crystal, case, functional, remark, minimum energy thermochemically required for the reaction at 0 K [eV]
gas-phase EI fragmentation YCl₃(PH₃) + e⁻ → [YCl₂(PH₃)]⁺ + Cl + 2e⁻, -, ωB97M-V//ωB97X-D3(BJ), not checked against measurements, 11.31
gas-phase ion-pair formation e⁻ + AlHEt2 → AlHEt⁺ + C2H5⁻ + e⁻, -, ωB97M-V//ωB97X-D3(BJ), not checked against measurements, 9.95
gas-phase dissociative electron attachment e⁻ + Pt(MeCp)Me → Pt(MeCp)⁻ (rearranged) + CH3, -, r²SCAN-D4//ωB97X-D3(BJ), not checked against measurements; a ground state's spin is unsure, 1.31
EI fragmentation TiF₄(OH₂) + e⁻ → [H₂O]⁺ + TiF₄ + 2e⁻ (gas phase), -, ωB97M-V//ωB97X-D3(BJ), not checked against measurements, 12.96
gas-phase dissociative electron attachment e⁻ + Ta(iPr)F4 → Ta(iPr)F3⁻ (rearranged) + F, -, B2GP-PLYP-D3(BJ)//ωB97X-D3(BJ), not checked against measurements, 4.95
fragmentation of gaseous Si₂HCl₅ into SiCl₃ and SiHCl₂⁻ upon electron capture, parent molecule: pentachlorodisilane, CCSD(T)//ωB97X-D3(BJ), not checked against measurements, 0.98
gas-phase dissociative ionization e⁻ + AlMe(NCO) → AlMe⁺ + NCO + 2 e⁻, -, B2GP-PLYP-D3(BJ)//ωB97X-D3(BJ), not checked against measurements, 11.59
gas-phase DEA channel BCl₂(PH₃) + e⁻ → BCl₂⁻ + PH₃, -, B2GP-PLYP-D3(BJ)//ωB97X-D3(BJ), not checked against measurements, -0.36
gas-phase dissociative ionization e⁻ + BMe3(NMe3) → BMe3⁺ + NMe3 + 2 e⁻, -, ωB97M-V//ωB97X-D3(BJ), not checked against measurements, 10.45
gas-phase ion-pair dissociation e⁻ + SiHF₂I → SiHFI⁺ + F⁻ + e⁻, -, CCSD(T)//ωB97X-D3(BJ), not checked against measurements, 11.06
gas-phase ion-pair dissociation e⁻ + HfH₂Cl → HfH₂⁺ + Cl⁻ + e⁻, -, ωB97M-V//ωB97X-D3(BJ), not checked against measurements, 8.88
gas-phase dissociative electron attachment e⁻ + In(CH2SiMe3)Cl2 → InCl2⁻ + CH2SiMe3, -, r²SCAN-D4//ωB97X-D3(BJ), not checked against measurements, -0.70
the gas-phase dissociative electron attachment e⁻ + Co(SiCl3)(CO)2 → Co(CO)2⁻ + SiCl3, -, B2GP-PLYP-D3(BJ)//ωB97X-D3(BJ), not checked against measurements; a ground state's spin is unsure, 1.79
gas-phase dissociative ionization e⁻ + SiH2(NsBu2) → SiH2 + NsBu2⁺ (rearranged) + 2 e⁻, -, B2GP-PLYP-D3(BJ)//ωB97X-D3(BJ), not checked against measurements, 7.45
the gas-phase dissociative electron attachment e⁻ + CHF2CF2CH2F → CHF2CF2CH2⁻ (as loosely held pieces) + F, "parent molecule: 1,1,2,2,3-pentafluoropropane", r²SCAN-D4//ωB97X-D3(BJ), not checked against measurements, 2.60
dissociative ionization of gaseous SeHI into SeI + H⁺ + 2 e⁻ by electron impact, -, PBE0-D3(BJ)//ωB97X-D3(BJ), not checked against measurements, 16.48